First-principles data

When a film, in (001) orientation, of LuVO4 (about 8 Å thick, orientation given in the ordered crystal's axes, with sulfur in place of the outermost oxygen) is calculated with DFT-PBEsol, the avg. NN distance r_NN is 1.918 angstrom, the geometric thickness (center to center of the outermost atoms) is 8.270 angstrom and the substituent–host nearest-neighbor distance in the film is 2.118 angstrom.